| Compound | Symmetry | System | Method | Remark | Result |
|---|---|---|---|---|---|
| anatase TiO2/ZrO2 (001) superlattice | - | 2/1 SL, zero-stress cell, C2/c, axes of ideal anatase ordered a ≤ b, single domain at 0 K, mechanically clamped | LDA | the same calculation in r2SCAN+rVV10 missed its lab check; one mode may be slightly unstable | dielectric constant perpendicular to the layers from a finite difference between ±1 MV/cm 21.4; P(1 MV/cm) − P(0) normal to the layers 1.80 μC/cm2; energy storage density at 1 MV/cm perpendicular to the layers 0.90 J/cm³ |
| bilayer of MoSiGeN4 (N-Ge-N-Mo-N-Si-N from the bottom) on WSi2N4 sliding from AbBcBbA BcCaCcB to AbBcBbA CaAbAaC stacking | - | stacking written from the bottom layer up, anion sites capitalized, lattice mismatch fully accommodated by strain | optB86b-vdW | not checked against measurements; this method probably binds layers somewhat too strongly | interlayer binding energy (in AbBcBbA BcCaCcB stacking) 26.78 meV/Å²; sliding barrier (out of AbBcBbA BcCaCcB stacking) 14.79 meV per unit cell; sliding barrier per area (out of AbBcBbA BcCaCcB stacking) 1.989 meV/Å²; sliding barrier (out of AbBcBbA CaAbAaC stacking) 9.90 meV per unit cell |
| Si on Hf's site near the interface of monoclinic HfO2(001) on amorphous SiO2 | - | in monoclinic HfO2, 3.9 Å from interface 1, at a 7-O coordinated site | HSE06 | one site in one model | net spin moment of the cell at charge +1 1 μ_B; d(Si–O), shortest bond of the Si atom, q = +1 1.643 angstrom; intrinsic atomic orbital charge, Si atom, q = +1 1.72 e; largest Hirshfeld atomic magnetic moment, on O, in charge state +1 0.62 μ_B |
| amorphous indium gallium zinc oxide with an atomic ratio of In:Ga:Zn = 10:1:1 | - | In atom (bonded to 5 O at 2.07 to 2.27 Å), defect-free, melt-quenched sample 7 | HSE06 on r2SCAN geometries | such values missed their lab check, which had only other elements; a learned potential made the glass | ¹¹⁵In quadrupole coupling C_Q (eQV_zz/h) 171 MHz |
| trimolybdenum silicide | Pm-3n | V dissolved, element-rich limits at μi = μi(pure element) or where a vacancy formation energy reaches zero, other compounds neglected | optB86b-vdW on r2SCAN geometries | not checked against measurements | equilibrium Ea for interstitial diffusion from the ground-state site, Mo-rich 7.17 eV; equilibrium Ea for interstitial diffusion from the ground-state site, Si-rich 7.58 eV |
| tetragonal P4mm PbTiO3(001) ferroelectric capacitor with Fe(001) electrodes under short-circuit boundary conditions | - | 17 cation planes thick, ending in TiO2, bcc Fe strained to fit the film, abrupt single-domain model, at the interface that the polarization points toward | r2SCAN+rVV10 | not checked against measurements | number of contacts per unit area between film O and electrode Fe atoms 13.3 per nm²; minimum O(film)–Fe(electrode) interatomic distance d_min 2.00 angstrom; average O(film)–Fe(electrode) bond length 2.00 angstrom; number of contacts per unit area between film Ti and electrode Fe atoms 33.2 per nm²; minimum Ti(film)–Fe(electrode) interatomic distance d_min 2.67 angstrom; average Ti(film)–Fe(electrode) bond length 2.80 angstrom |
| aluminum nitride | - | complex of Ca substituting for Al and an Al vacancy defect, spin-polarized, total moment 1 μB at charge state -1 and 2 μB at charge state -2, not the lowest-energy structure but a metastable one at charge state -2 | r2SCAN | the spin is unsure; the pair isn't bound at some charges; this method missed its lab check | E(-/2-) - E_VBM 3.58 eV; E_CBM - E(-/2-) 1.33 eV |
| amorphous In-Zn oxide (In:Zn = 1:5) | - | O atom (of a hydroxyl; neighbours Zn at 2.04 Å (which has 4 O), Zn at 2.13 Å (4 O), Zn at 2.17 Å (5 O); H at 0.975 Å; 0.97 Å from the defect) at interstitial H (charge +1; as a hydroxyl; nearest metals Zn at 2.4 Å, Zn at 2.4 Å, Zn at 2.5 Å, Zn at 2.8 Å and Zn at 2.8 Å), 1 eV broadening, energy scale calibrated to ZnO's measured peak | LAK with a full core hole on r2SCAN geometries | such values missed their lab check; a learned potential made the glass | onset energy of the oxygen K-edge NEXAFS spectrum at the 0.25 Mb level 533.40 eV; center of gravity of the O K-edge absorption from 528 to 548 eV 539.06 eV; oxygen K-edge absorption peak energy (1st of 3 peaks) 536.1 eV; O K-edge XAS peak position (peak 2 of 3) 538.8 eV; hν at O K-edge XAS peak 3 of 3 542.5 eV |
| a parallel bilayer of WSi2N4 in AbBcBbA AbBcBbA stacking | - | under a vertical pressure of 1 GPa, sites lettered from the bottom, anions in capitals | LDA | not checked against measurements | energy (enthalpy) relative to AbBcBbA BcCaCcB stacking 67.34 meV per unit cell; vertical separation between the closest atomic planes of neighboring layers 3.401 angstrom |
| gallium phosphide | - | interstitial Ge atom, at the global minimum of its migration energy profile | DD-r2SCAN | a rival form or path lies close; not checked against measurements | algebraically smallest eigenvalue of Pij, the elastic dipole tensor, in the 0 charge state (positive if the crystal expands) 6.7 eV; P2 (q = 0), elastic dipole tensor eigenvalue with P1 ≤ P2 ≤ P3 (positive for expansion) 13.4 eV; P1 in the 0 charge state (elastic dipole principal values ordered P1 ≥ P2 ≥ P3, positive for dilatation of the crystal) 24.6 eV |
| amorphous indium gallium zinc oxide with an atomic ratio of In:Ga:Zn = 2:1:1 | - | O atom (bonded to 3 In and 1 Ga; 3.77 Å from the defect) at an O vacancy holding two H (charge 0; as two H on metals; the missing O was bonded to 3 In; nearest metals In at 1.9 Å, In at 2.1 Å, In at 2.3 Å, In at 3.1 Å and Ga at 3.4 Å) | HSE06 on r2SCAN geometries | such values missed their lab check; a learned potential made the glass | electric quadrupole coupling constant C_Q of the O-17 nucleus 1.72 MHz |
| Ga2O3 in the amorphous state | - | Ga atom (bonded to 4 O; to 5 O without the defect; 2.33 Å from the defect) at interstitial H (charge +1; as a hydroxyl; nearest metals Ga at 2.3 Å, Ga at 2.3 Å, Ga at 2.5 Å, Ga at 2.5 Å and Ga at 3.1 Å) | r2SCAN | not checked against measurements; a learned potential made the glass; without the cell's charged background, about 0.2 eV higher per unit of positive charge; with the core hole its sign may differ | initial-state Ga 1s core-level binding energy shift relative to the Ga average in the defect-free film -0.14 eV; Ga 1s BE shift (initial state only, same atom, defective minus pristine) -0.01 eV |